β-Si3N4 (0001) surface with NH2 and NH coverages of 6.0 and 6.0 nm⁻², loaded with 2.7 nm⁻² HCl, one impact of a neutral 25 eV Ar atom, incident along the normal, aimed at a point 0.1 Å from the highest Si atom, on a line that passes 1.66 Å from H 4.3 Å above the top and 1.73 Å from N 3.3 Å above the top, slab at 0 K, at the moment of the greatest force on the projectile
functional: PBEsol on r2SCAN geometries
remark: not checked against measurements; one trajectory, not a mean
potential energy relative to the slab at rest and the projectile at infinity: 7.72 eV

HfO2(-111) (monoclinic, clean surface), ordered monolayer of the carboxylic acid C12H25NO2 (R-COOH → RCOO* + H*, R = 11-aminoundecyl, H* on a surface anion), 4.58 molecules/nm², 2 per cell
functional: rev-vdW-DF2
no. of gauche bonds in tails: 0 per cell
average number of bonds anchoring the adsorbate to the surface: 1.5 per molecule
average adsorbate–substrate bond length d(O–Hf): 2.18 Å

abstraction reaction PtF6 + SiCl3 → PtF5 + SiCl3F in the gas phase
functional: ωB97X-D3(BJ)
q_Pt (Hirshfeld, product 1): 1.01 e
new Si–F bond length in the second product: 1.58 Å
second-product Mayer bond order for the newly created Si–F bond: 1.18
Hirshfeld charge of the silicon atom in the second product: 0.42 e

rutile SnO2, indium at the tin position, charge +1, spin 1, about C2v symmetry, nucleus: Sn with 6 O at 2.04 to 2.07 Å, 4.76 Å from the atom with the most spin, mean of 2 alike
functional: DD-PBE0 on HSE06 geometries
remark: the isotropic part lacks core polarization
isotropic ¹¹⁹Sn hyperfine coupling constant A_iso: 5.32 MHz
A_dip(¹¹⁹Sn) (A∥ = A_iso + 2A_dip): 0.13 MHz

initially unpassivated silver (111) surface with bromine adsorbed to an areal density of 1.2 atoms/nm², in-plane supercell area: 0.86 nm2
functional: r2SCAN+rVV10
remark: from a provisional projection
average Br-Ag ICOHP for added Br at an fcc hollow site bonded to 3 Ag: -0.88 eV
average Br-Ag bond order (ICOBI) for added Br at an fcc hollow site bonded to 3 Ag: 0.15

zinc blende SiGe, complex of antimony at the silicon position and an interstitial fluorine atom, an ordered alloy, charge 0, Cs symmetry, local vibrational mode: the 3rd highest of 5 found about its light atoms, in a phonon gap
functional: r2SCAN
remark: the defect has a further local mode, which wasn't calculated
fraction of the mode's kinetic energy localized on the defect's F atom: 0.61
kinetic energy fraction of the mode localized on a Si neighbor at 1.84 Å from the defect F: 0.12
modal KE fraction (nearby Ge, maximum of 4 values): 0.05
kinetic energy distribution (KED) fraction for one antimony atom in the vicinity of the defect: 0.04
fraction of the mode's kinetic energy on a nearby Ge atom (2nd largest contribution among 4 such atoms): 0.03
fraction of the mode's kinetic energy on a nearby Ge atom (3rd largest contribution among 4 such atoms): 0.02

SiH3Cl* → SiH2Cl* + H* on the Si-terminated NbSi2(10-12) surface with 7.8 CH3/nm² preadsorbed, periodic surface cell of 1.53 square nanometres
functional: RPBE//rev-vdW-DF2
remark: the surface itself rearranges; the layer rearranges into a higher form than its reference, and a lower one may exist; may include a further rebuilding of the surface; the reactant is unbound in this method, so this means little
intrinsic activation energy of the surface step, from the adsorbed reactant: 0.05 eV

the aqueous equilibrium [Ca(C4H5O6)(H2O)7]⁺ ⇌ [Ca(C4H4O6)(H2O)5] + 2 H2O + H⁺, ligand, in any protonation state: L-tartrate
functional: r2SCAN-D4/SMD//B3LYP-D4 with no outer waters and a literature proton hydration energy
remark: the same calculation in ωB97M-V/SMD missed its lab check; the method's mean absolute error on like measurements is 4.0 log units
pKa (25 °C): 0.8

InP in F-43m, struck P lattice atom, PKA coordinated by 4 In, 144-atom supercell, 0 K, recoil direction [0.17 -1 0.01], 48° from the direction to a bonded neighbor, impact parameter 1.7 Å with the In atom 4.6 Å ahead, single trajectory, PKA energy 15.7 eV
functional: r2SCAN molecular dynamics
PKA displacement at t = 3.42 fs: 0.34 Å
PKA displacement at t = 5.76 fs: 0.56 Å
PKA displacement at t = 8.18 fs: 0.78 Å
PKA displacement at t = 12.06 fs: 1.11 Å
PKA displacement at t = 17.77 fs: 1.56 Å
PKA displacement at t = 25.39 fs: 2.10 Å

silicon (100) surface (2×1) whose dimers each carry one hydrogen atom and one OH group, with all the groups on the same side of the row, C atom (bonded to 3 H and N; one of 8 alike) of intact adsorbed Zr(NMe2)4, coverage 0.85 × 10¹⁴ cm⁻²
functional: r2SCAN ΔSCF on r2SCAN+rVV10 geometries
remark: not checked against measurements; the surface is metastable, as it has a lower form; at best metastable, as a reacted form is lower
carbon 1s core-level binding-energy shift relative to gas-phase TDMAZ C bonded to 3 H and N, averaged over 8 atoms: -1.31 eV
initial-state part of the C 1s shift (relative to C bonded to 3 H and N in gaseous Zr(NMe2)4, a mean over 8 such atoms): 0.13 eV
ΔEFS(C 1s) relative to C bonded to 3 H and N in gaseous Zr(NMe2)4, averaged over 8 such atoms: -1.44 eV

In-Ga-O in the amorphous phase (In:Ga at. ratio 1:5), In atom (bonded to 5 O at 2.05 to 2.26 Å), no defects, quench #4
functional: r2SCAN
remark: such values missed their lab check, which had only other elements; a learned potential made the glass
C_Q (e²qQ/h) of ¹¹⁵In: -161 MHz
asymmetry parameter of the nuclear quadrupole interaction: 0.67

GaAlAs2 (P-4m2) with O on 1.56% of the As sites (3.4×10²⁰ cm⁻³), ordered alloy, periodic array of neutral dopants, at the undoped r2SCAN lattice, site symmetry mm2, no spin-orbit coupling
functional: LAK on r2SCAN geometries
remark: not checked against measurements; another form is close in energy, and other methods may prefer it
theoretical average position of the spin-minority impurity-derived gap band with respect to the valence band top: 1.63 eV
theoretical minority-spin in-gap impurity band minimum (energy above the VBM): 1.31 eV
theoretical top of the spin-down (minority) in-gap impurity band, referenced to the valence band top: 1.77 eV
occupancy of the minority-spin in-gap impurity band: 0.0 %
O character of the minority-spin in-gap impurity band: 7 %
combined contribution of the sites adjacent to the O dopant to the spin-minority defect band in the gap: 42 %

ZnInGaO4 in R3m, germanium at the zinc position, modeled as ordered, q = +2 defects at 1E20/cm³, no phonon scattering by electrons or holes
functional: PBEsol (partly with r2SCAN force constants) + T-matrix and Boltzmann transport
remark: the same calculation in r2SCAN missed its lab check on dopants that give free carriers; the defect's scattering is probably a little low; the real, disordered material conducts heat much less well
mode-averaged phonon-defect scattering rate at 1 THz with only the interatomic force constants (IFCs) perturbed: 0.46 ns⁻¹
mode-averaged phonon-defect scattering rate at 1.5 THz with only the interatomic force constants (IFCs) perturbed: 3.8 ns⁻¹

GaN(0001), with three Cl for every four top Ga atoms, one impact of a neutral 25 eV Kr atom, incident along the normal, on a line that passes 1.42 Å from Cl 1.8 Å above the top and 0.16 Å from Ga 0.1 Å below the top, slab at 0 K
functional: r2SCAN molecular dynamics
remark: one trajectory, not a mean
kinetic energy of all atoms neither sputtered nor reflected at the end of the run (392 fs): 7.59 eV
increase in potential energy at the end of the 392 fs run: 8.11 eV
energy lost to the surrounding solid (modeled as damping) by the end of the simulation at 392 fs: 5.84 eV

reaction Ru(EtCp)2* → Ru(cyclo[C(CHCH3)CHCHCHCH])(EtCp)* + H* on Al-terminated RuAl(100) precovered with 6.2 CH3 per nm², periodic surface cell of 1.61 square nanometres
functional: harmonic transition-state theory on optB88-vdW//rev-vdW-DF2
remark: the same calculation in rev-vdW-DF2 missed its lab check on clean surfaces' barriers; may be too fast, as any rise to the separated fragments isn't counted
log10(k1/s⁻¹), forward step, T = 200 °C: -3.1
log10(k1/s⁻¹), forward step, T = 300 °C: -0.3
log10(k1/s⁻¹), forward step, T = 400 °C: 1.8
log10 of the reactive sticking coefficient at 300 °C, neglecting site blocking by the layer: -10.2

a single In adatom on bare MgO(100)
functional: r2SCAN+rVV10
nearest-neighbor O distance at the saddle point of the minimum-barrier hop: 2.78 Å
adatom z coordinate at the saddle point of the easiest hop, with the clean surface's topmost atom at z = 0: 2.44 Å
Bader charge at the saddle point of the lowest-barrier hop: -0.05 e
magnitude of the adatom's Hirshfeld magnetic moment (spin only) at the easiest hop's transition state: 0.65 Bohr magnetons

reaction Mo(CH2CHCH2)Cp(CO)2* + O* → Mo(CH2CHCH2)Cp(CO)* + CO2* on Mo(321)
functional: harmonic transition-state theory on r2SCAN+rVV10//rev-vdW-DF2
remark: the same calculation in rev-vdW-DF2 missed its lab check on barriers; an adsorbate's ring lies on the surface, and has nearly left its metal; the barrier may be too low, as DFT didn't follow the whole path
log10(kf/s⁻¹) at 200 °C, per site at unit coverages: -12.9
log10(kf/s⁻¹) at 300 °C, per site at unit coverages: -8.4
log10(kf/s⁻¹) at 400 °C, per site at unit coverages: -5.2
log10 of the reverse rate coefficient in s⁻¹ per surface site at 300 °C, for unit coverages of the reacting species: -5.7

bulk SnF4 in I4/mmm, etch reaction SnF4(s) + 2 CH3COOH(g) → SnF2(CH3COO)2(g) + 2 HF(g)
functional: RPBE//r2SCAN+rVV10
remark: only r2SCAN+rVV10 has a lab check's verdict
overall energy of reaction per atom etched: 0.04 eV

amorphous multicomponent oxide with In, Ga and Zn cations in a mole ratio of 2:1:2, Ga atom (neighbours O at 1.79, 1.82, 1.84 and 1.90 Å; nearest metal In at 2.83 Å; 2.52 Å from the defect) at an O vacancy (charge +2; the missing O was bonded to 2 In, 1 Ga and 1 Zn; nearest metals Zn at 2.0 Å, Ga at 2.5 Å, In at 2.6 Å, In at 2.7 Å and Ga at 2.8 Å)
functional: LAK on r2SCAN geometries
remark: such values missed their lab check; a learned potential made the glass
C_Q(⁷¹Ga): 18.0 MHz
asymmetry parameter of the nuclear quadrupole interaction: 0.85

monoclinic ZrO2, complex of aluminum at the zirconium position and tantalum at the zirconium position, lowest-energy structure taken separately for each charge
functional: HSE06
remark: not checked against measurements
V_rel (q = 0): -9.1 Å³
slope of the defect formation energy versus biaxial strain in the (001) plane (tensile positive) for charge state 0: 257 meV/%
strain coefficient of the formation energy for uniaxial stress along [100], tension positive, charge state q = 0: 62 meV/%

a free-standing (101) film of 8 cation layers cut from non-polar orthorhombic (Pbcn) Hf0.5Zr0.5O2, indexed on a 4.9 × 5.7 × 5.2 Å cell, Hf and Zr in alternate planes, with 3 H2O taken up on each face per 41 Å² cell
functional: r2SCAN on r2SCAN+rVV10 geometries
remark: not checked against measurements; sensitive to the arrangement of H
vacuum-level difference ΔE_vac between the two sides (absolute value): 0.01 eV

amorphous SiOCN containing 11 atomic percent hydrogen (modeled as Si40O40N18C10H14), reaction Si-C + HCl → Si-Cl + H-C of one molecule with one Si-C bond, at one 2.03 Å bond picked for a low transition state, with the attacked Si bonded to 1 O, 1 N and 2 C, and the leaving C to 4 Si at angles of 99°, 115° and 116° to the bond, before the molecule comes
functional: r2SCAN+rVV10
remark: the glass is a bond-switching model
partial charge of the attacked silicon from Bader analysis: 2.93 e
net atomic charge of the leaving C from Bader analysis: -2.69 e

amorphous SiO2 between TiN(001) electrodes with 1.7 more O per nm², O atom (bonded to 1 Si at 1.61 Å and 1 Ti at 1.96 Å with an angle of 130°; 2.4 Å from the defect's centre; 2.0 Å into the amorphous SiO2 from the electrode's outer plane) at an O vacancy (2.0 Å into the amorphous SiO2 from the electrode's outer plane) in a stack
functional: PBEsol ΔSCF on r2SCAN geometries
remark: atoms' shifts narrowly missed their lab check; one small model of the interface; the shift's zero is unsure by a few tenths of an eV
ΔBE(O 1s) vs. the defect-free a-SiO2 average at 3–5.5 Å from the metal: -2.07 eV
initial-state O 1s binding-energy shift with respect to the mean peak position 3–5.5 Å from the metal in amorphous SiO2 without the defect: -0.60 eV
O 1s ΔBE, final-state part (ref. mean line 3–5.5 Å from the metal in defect-free a-SiO2): -1.47 eV

IrF6 adsorbed on the mixed aluminum/iridium-terminated (110) face of IrAl already covered with 3.9 C2H5 species per square nanometer, periodic surface cell of 1.02 square nanometres
functional: RPBE//rev-vdW-DF2
remark: the same calculation in rev-vdW-DF2 missed its lab check on clean surfaces
adsorption energy (negative values indicate binding): -2.52 eV